Calculated properties

PBEsol gives Ti₈AlSb₂ (110) (space group C2/m) (11.8 Å thin film) a surface energy of 1.96 J/m².
PBEsol gives Sc₅ZrRh₆ (010) (space group Cmmm) (20.2 Å thin film) a surface energy of 1.71 J/m².
PBEsol gives TaW₄Mo₅ (101) (space group P4/mmm) (12.4 Å thin film) a surface energy of 3.83 J/m².
r2SCAN predicts that Sc₅Bi₄Te (100) (space group I4/m) (9.3 Å thin film) has a surface energy of 0.69 J/m².
EAM (force field) gives Fe₂Co₃ (0001) (space group R3̄m) (12.1 Å thin film) a surface energy of 2.27 J/m².
PET-OMat-S (machine-learned potential) gives ScNbP (001) (space group Pnma) (12.3 Å thin film) a surface energy of 1.67 J/m².
MACE-MPA-0 (machine-learned potential) gives CdZnSe₂ (112̄0) (space group R3m) (6.2 Å thin film) a surface energy of 0.27 J/m².
MACE-MPA-0 (machine-learned potential) gives the (010) surface of WIrCo2 (space group Cmcm) (8.9 Å film) a surface energy of 3.00 J/m².
HSE06 predicts that RbCdGeAs₂ (110) (space group P1̄) (12.5 Å thin film) has a surface energy of 0.26 J/m².
PBEsol predicts that the (100) surface of ZnTe (space group P42/mnm) (18.5 Å film) has a surface energy of 0.20 J/m². Experimentally, ZnTe (F-43m) has a surface energy of 0.56 J/m² ((110) face, fracture energy, fracture experiments).
WC gives MgIn₂ (010) (space group Cm) (5.0 Å thin film) (remark: doubtful: it includes the strain energy of another functional's geometry) a surface energy of 0.61 J/m².
r2SCAN+SOC predicts that the (100) surface of LaZr2Ga2 (space group I4/mmm) (8.5 Å film) (remark: doubtful: it includes the strain energy of another functional's geometry) has a surface energy of 1.51 J/m².